First-principles data

Task: estimate the PET-OMat-S (machine-learned potential) result for the P_Sn defect (site 2 of 6) in Sn6C5Ge (P3m1, no. 156) (1 of 18 replaced).
Answer: substitution energy -0.85 eV

Task: estimate the PBE+D3 result for the In_Ga defect in CuAu-I-type Ga2SbAs (1 of 16 replaced) (remark: doubtful: it includes the strain energy of another functional's geometry).
Answer: substitution energy 0.24 eV

Q: What does WC give for S substituting for As (next to 3 Al and 1 Ga) in GaAl4As5 (Cm) (1 in 15) (remark: doubtful: it includes the strain energy of another functional's geometry)?
A: The substitution energy is 0.19 eV.

Q: What does PET-MAD-S 1.6 (machine-learned potential) give for In substituting for Pb in PbCdS2 (R-3m) (1 in 7)?
A: The substitution energy is 0.17 eV.

Task: estimate the SevenNet-l3i5 (machine-learned potential) result for the Sn_Al defect in IrAl2 (P4/mmm, no. 123) (1 of 16 replaced).
Answer: substitution energy -0.15 eV

Q: What does DFT (PBEsol) give for the Mn_Mo defect in C15 ZrMo2 (Fd-3m, no. 227) (1 of 16 replaced)?
A: The substitution energy is 0.07 eV.

Task: estimate the MACE-MPA-0 (machine-learned potential) result for the Co_Cu defect in NaCuSe (P4/nmm, no. 129) (1 of 8 replaced).
Answer: substitution energy 1.00 eV

Task: estimate the DFT (PBEsol) result for the In_Zn defect in zinc-blende ZnO (1 of 16 replaced) (remark: doubtful).
Answer: substitution energy 0.57 eV